{"formula": "Cs2KGaCl6", "sg": "F-43m", "xc": "WC", "conduction-band effective mass [m_e]": 0.51}
{"formula": "ordered LaGa0.5Al0.5O3", "sg": "I4/m", "xc": "DFT (PBEsol)", "conduction-band effective mass [m_e]": 0.61}